DFT results

When a neutral gallium vacancy (VGa) (site 2 of 5) in AlGa5As6 (P3m1) (36-atom simulation cell) is calculated with DFT-PBE, the mean outward shift of the defect site's first shell of neighbours is -0.251 Å and the largest shift of a host atom is 0.290 Å. When the (010) surface of Mg2HgZnO4 (Amm2) (8.0 Å film) is calculated with r2SCAN+rVV10 (remark: doubtful: the cells may differ in a second way, such as a distortion that only some of them made, so their differences needn't come from the stated change), the surface energy is 1.79 J/m2. We ran r2SCAN+D3(BJ) on a free-standing 2D crystal of In2SeS (P-3m1) (3 ML) (remark: doubtful) and found that its ionization potential is 6.09 eV. When Au3Co (Pm-3m) is calculated with DFT-PBE (remark: not the ground state), the density is 16.19 g/cm³, the mean distance to the nearest neighbour is 2.867 Å, the lattice constant a is 4.055 Å, the mean distance from Au to its 12 nearest neighbours is 2.867 Å and the mean distance from Co to its 12 nearest neighbours is 2.867 Å. We ran B3LYP on a (010) slab of TaAlN2O (Cc) (9.2 Å slab) and found that its theoretical smallest direct gap is 2.711 eV. When IrRu2TiO8 (P2/m) is calculated with RPBE, the density of states within about 0.4 eV of the Fermi level is 0.596 states/eV per atom. When a (10-10) slab of hexagonal Laves phase Al2Hf (9.1 Å slab) is calculated with r2SCAN+D3(BJ), the work function is 3.88 eV. When NbTaSe8 (P422) is calculated with DFT-PBEsol, the formation energy is -0.57 eV/atom.